compound	symmetry	theory	V/N [Å³ per atom]
In4AsN3	P-43m	PBE	18.9